First-principles data

Formula	Space group	Case	Method	Ionization potential (IP) [eV]
cubic calcium bismuth oxide Ca₂BiO₄	Fd-3m, No. 227	(111) face, 2.5 O (out of 4 O) termination above 3 Ca, from the bulk band edges	r2SCAN	6.25